First-principles data

compound	symmetry	system	method	remark	initial-state shift in S 2p core-electron binding energy (ΔCEBE) from its perfect-crystal value, for a single atom 2.3 Å from the defect center [eV]	S 2p ΔBE (initial state, defective minus perfect crystal, 2-atom average at 2.5 Å from the defect center) [eV]	Mo 3d ΔBE (initial state, defective minus perfect crystal, 2-atom average at 2.6 Å from the defect center) [eV]	initial-state S 2p core-level binding energy shift relative to the pristine crystal, averaged over 2 atoms at 3.4 Å from the defect center (lower value of 2 inequivalent site types at that distance) [eV]	S 2p BE(defective) − BE(pristine), initial state only, 2-atom mean for the higher-valued of 2 kinds of site at 3.4 Å from the defect centre [eV]	Mo 3d ΔBE (initial state, defective minus perfect crystal, 2-atom average at 3.4 Å from the defect center) [eV]
molybdenite (MoS2)	P6_3/mmc	S vacancy adjacent to Ti at the Mo position, 2H, expt. lattice, 0 charge state	DFT-r2SCAN	such values missed their lab check, which had only other elements; the ground state's spin is unsure	-0.02	-0.49	-0.24	-0.42	-0.08	-0.14